Simulation summary

Ga2ZrGe (Amm2, #38), (115) face by r2SCAN meta-GGA → γ_surf 1.3 J/m^2